Simulation summary

Task: estimate the scalar-relativistic r2SCAN result for an isolated pair of neutral P and V atoms (lowest electronic state found, spin-unrestricted).
Answer: number of spin-up minus spin-down electrons with the atoms 1.1 Å apart 4, number of spin-up minus spin-down electrons with the atoms 1.2 Å apart 4, number of spin-up minus spin-down electrons with the atoms 1.3 Å apart 4, number of spin-up minus spin-down electrons with the atoms 1.4 Å apart 4, number of spin-up minus spin-down electrons with the atoms 1.5 Å apart 2 and number of spin-up minus spin-down electrons with the atoms 1.6 Å apart 2

Task: estimate the scalar-relativistic Hartree-Fock result for the isolated neutral O–W diatomic system (most stable electronic state found within the spin-unrestricted approach) (remark: unlike r2SCAN's).
Answer: number of spin-up minus spin-down electrons with the atoms 1.5 Å apart 2